CdS (space group Fm-3m) (on the lattice of CdSe) was studied in PBEsol, where its mean distance to the nearest neighbour equals 2.815 Å and its mean distance from the S site to its 6 nearest neighbours equals 2.815 Å. SrPbTiSnO6 (space group Pmmm) (in the BaSrTiSnO6 lattice) was studied in PBEsol, where its mean distance to the nearest neighbour equals 2.146 Å and its mean distance from the Pb site to its 12 nearest neighbours equals 2.852 Å. A sheet of aluminum monosulfide (AlS) was studied in r²SCAN, where its mean distance to the nearest neighbour equals 2.309 Å, its height between the outermost atoms equals 2.914 Å, its lattice constant a equals 3.594 Å, its lattice constant b equals 9.833 Å and its mean distance from the S site to its 3 nearest neighbours equals 2.320 Å. Cd3Zn3S4Se2 (space group P3m1) ((0001)-plane biaxial strain: -3%, cell clamped out of plane) was studied in PBE, where its mean distance to the nearest neighbour equals 2.410 Å, its shortest distance from Zn to its first shell of neighbours equals 2.317 Å and its longest distance from Zn to its first shell of neighbours equals 2.441 Å. Within PBE, titania (TiO2) (space group Pnma) ((010)-plane biaxial strain: +2%, cell clamped out of plane) is found to have a mean distance to the nearest neighbour of 1.871 Å, a shortest distance from Ti to its first shell of neighbours of 1.826 Å and a longest distance from Ti to its first shell of neighbours of 2.035 Å. YAl3In2N6 (space group P3m1) (in the YAl3Ga2N6 lattice) was studied in PBEsol, where its mean distance to the nearest neighbour equals 2.094 Å and its mean distance from the In site to its 6 nearest neighbours equals 2.209 Å. Mn3FeSi4 (space group R3) (under +4.5% shear between [1-100] and [0001]) was studied in PBEsol, where its mean distance to the nearest neighbour equals 2.258 Å, its shortest distance from Si to its first shell of neighbours equals 2.242 Å and its longest distance from Si to its first shell of neighbours equals 2.817 Å. cesium tetrachlorochromate(II) (Cs2CrCl4) (space group I4/mmm) ((001)-plane biaxial strain: +2%, cell clamped out of plane) was studied in PBEsol, where its mean distance to the nearest neighbour equals 2.745 Å, its shortest distance from Cr to its first shell of neighbours equals 2.390 Å and its longest distance from Cr to its first shell of neighbours equals 2.567 Å. Within PBEsol, Ru2RhNi (space group P2/m) (in the Ru2CoNi lattice) is found to have a mean distance to the nearest neighbour of 2.461 Å and a mean distance from the Rh site to its 14 nearest neighbours of 2.692 Å. cobalt monogermanide (CoGe) (space group R-3m) ((11-20)-plane biaxial strain: +1%, cell clamped out of plane) was studied in PBEsol, where its mean distance to the nearest neighbour equals 2.453 Å, its shortest distance from Ge to its first shell of neighbours equals 2.453 Å and its longest distance from Ge to its first shell of neighbours equals 2.461 Å. Ge2Sb2Se2Te3 (space group Cm) (+1.5% strain along [100], no Poisson relaxation) was studied in r²SCAN, where its mean distance to the nearest neighbour equals 2.710 Å, its shortest distance from Sb to its first shell of neighbours equals 2.709 Å and its longest distance from Sb to its first shell of neighbours equals 3.334 Å. Within PBE, KLaTi2O6 (space group P4/mmm) (in the KLaHf2O6 lattice) is found to have a mean distance to the nearest neighbour of 2.228 Å and a mean distance from the Ti site to its 6 nearest neighbours of 2.077 Å. Within PBE, HgCdSTe (space group P-4m2) (in the HgZnSTe lattice) is found to have a mean distance to the nearest neighbour of 2.576 Å and a mean distance from the Cd site to its 4 nearest neighbours of 2.622 Å. Cd4ZnSe4Te (space group R3m) (+2% strain along [0001], no Poisson relaxation) was studied in PBE, where its mean distance to the nearest neighbour equals 2.663 Å, its shortest distance from Cd to its first shell of neighbours equals 2.694 Å and its longest distance from Cd to its first shell of neighbours equals 2.886 Å. tin(II) sulfide (SnS) (space group Pnma) (in the SnSe lattice) was studied in rVV10, where its mean distance to the nearest neighbour equals 2.671 Å and its mean distance from the S site to its 3 nearest neighbours equals 2.729 Å. A sheet of In4Se3S (+4% in-plane biaxial strain) was studied in PBE, where its mean distance to the nearest neighbour equals 2.674 Å, its height between the outermost atoms equals 5.257 Å, its shortest distance from Se to its first shell of neighbours equals 2.710 Å and its longest distance from Se to its first shell of neighbours equals 2.735 Å.